compound & system & method & remark & result \\
\hline
low-density a-InGaZnO$_{4}$ (ρ = 5.53 g/cm³) & In atom (bonded to 6 O; 3.96 Å from the defect) at interstitial H (charge +1; as a hydroxyl; nearest metals In at 2.6 Å, In at 2.6 Å, Zn at 2.8 Å, Ga at 3.0 Å and Ga at 3.0 Å) & LAK on r²SCAN geometries & such values missed their lab check, which had only other elements; a learned potential made the glass & quadrupole coupling C_Q of ¹¹⁵In -158 MHz \\
low-cristobalite SiO$_{2}$(101) carrying 4.9 single silanol (≡Si–OH) sites per nm² & etch step (*O)2ZrF2 + HF(g) + H2O(g) → (*O)ZrF3···*OH + H2O(g) (HF adding across the Zr-O back bond, with H2O as the proton's relay; once the site has reacted with 1 HF; Zr in place of the reacting Si atom; the site also has a dative bond to *OH), 1.63 nm² cell & r²SCAN+rVV10 & - & highest occupied level of the slab (after the step, with any gaseous product gone, relative to vacuum) -8.45 eV; lowest unoccupied level of the slab (after the step, with any gaseous product gone, relative to vacuum) -2.15 eV; change in the cell's outward dipole (after the step, with any gaseous product gone, from the surface before the step) -0.08 e Å \\